Q: What does r²SCAN give for cubic Pt-Al compound PtAl₂ (Fm3̄m) (fluorite structure, uniaxial tension along [221], all other stress components relaxed) (remark: not checked against measurements; in r2SCAN an instability sets in before the peak)?
A: The engineering tensile strain at the peak stress is 30 %.